Simulation summary

When O interstitial near the amorphous HfO2/amorphous Al2O3 interface (located 3.2 Å from interface 2 within a-HfO2, at q = +2 bonded to 1 Al + 1 Hf + 1 O, at q = -2 bonded to 1 Al + 2 Hf) is calculated with r²SCAN (remark: one site in one model; shallow levels aren't counted; its depth differs with its charge), the stable charge with the Fermi level at the VBM of amorphous HfO2 is 1 e and the stable charge with the Fermi level at the CBM of amorphous HfO2 is -2 e.
We ran r2SCAN ΔSCF on r2SCAN+rVV10 geometries on a surface Ga atom (bonded to 5 O, and to N of the adsorbate; 1.7 Å below the adsorbate-free surface's top heavy atom) beside the adsorbed product of the step O-H* + Zr(NMe2)4 → O-Zr(NMe2)3* + HNMe2 on hydroxylated β-Ga2O3(010) (5.8 terminal OH/nm², 5.8 bridging OH/nm²) (θ = 0.73 nm⁻²) (remark: its lab check passed, but had no case like this; the product may have lower forms) and found that its core-level Ga 2p3/2 binding-energy shift (relative to the substrate's own line) is -0.42 eV, its initial-state part of the Ga 2p3/2 shift (relative to the substrate's own line) is -0.29 eV and its final-state (screening) part of the Ga 2p3/2 shift (relative to the substrate's own line) is -0.13 eV.
We ran transition-state theory on r2SCAN+rVV10 on one H2O molecule in amorphous GeSe2 (remark: not checked against measurements; a learned potential made the glass; may hold only below about 10^3 Pa; uncertain by an order of magnitude or more; a real film may be far more permeable; in some cells a lower path may be missing, or the top is approximate, as no saddle converged, or one of the path's saddles is unconfirmed, so the barrier may be too low) and found that its log10 of the permeability in mol/(m s Pa) (dilute gas, 25 °C, median over 5 cells) is -16.2.
When a free-standing 1.53 nm thick (111) film of Al2Sc (Fd-3m) (13 atomic layers, both faces Al-terminated and cut 1.64 Å above the next Sc layer) is calculated with PBEsol on rescaled r2SCAN geometries (remark: not checked against measurements), the excess energy over the bulk crystal (0 K, surplus atoms referred to Al metal) is 0.156 eV/atom and the excess energy per nominal surface area (0 K, surplus atoms referred to Al metal) is 1.07 J/m².